Calculated properties

| Compound | Symmetry | Theory | Total energy with respect to the face-centered cubic phase [meV per atom] |
|---|---|---|---|
| hcp Pt | P63/mmc | PET-OMAD-S (machine-learned potential) | 58.69 |